DFT results

When In2AlP3 in C222 is calculated with HSE06, the theoretical widest band gap in the vicinity of the Fermi level is 2.178 eV and the theoretical E_LUMO − E_HOMO is 2.178 eV. When the (010) facet of monoclinic AgHg2InS4 (silver mercury indium sulfide) in #8 (8.2 Å film) is calculated with HSE06 (remark: doubtful: it includes the strain energy of another functional's geometry), the surface energy σ is 0.23 J/m^2. When the (100) facet of monoclinic RbZnInAs2 (rubidium zinc indium arsenide) in #12 (13.5 Å film) is calculated with HSE06, the surface energy σ is 0.37 J/m^2. We ran r²SCAN on S on the O site (6-fold site) in orthorhombic CoLa2O4 (1 in 16) and found that its largest on-site spin moment is 2.493 μB. We ran LDA on rhombohedral SrY4Se5 (strontium yttrium selenide) in #166 (remark: doubtful: it includes the strain energy of another functional's geometry) and found that its formation energy from the elements is -1.93 eV per atom. We ran HSE06 on the (11-20) facet of rhombohedral Mg-La-Pd-Ag compound MgLaPdAg in #160 (9.3 Å film) and found that its near-Fermi-level density of states (DOS, window half-width ≈ 0.2 eV) is 0.427 states/eV per atom. When the (100) facet of tetragonal CdRb2F2Cl2 in #139 (4.6 Å film) is calculated with HISS, the theoretical energy gap is 6.18 eV. When Hf on the Ga site in zinc-blende GaP in #216 (1 in 16) is calculated with SCAN (remark: doubtful: the moment doesn't fit the electron count, so bands are partly filled on this k-mesh), the total spin magnetic moment of the cell is 0.852 μB and the largest on-site spin moment is 0.318 μB.